formula & symmetry & system & method & cleavage energy [J/m²] \\
\hline
monoclinic PtS$_{2}$Se$_{2}$Sn & P2/m, No. 10 & 2D form, 1L & PBE+D3(BJ) & 0.4 \\